Simulation summary

Compound	Space group	Case	Method	Average DOS within approximately ±0.2 eV of the Fermi level [states/eV per atom]
hexagonal ruthenium monoboride	P63/mmc	(10-10) slab, slab thickness = 4.9 Å	r2SCAN+SOC	0.533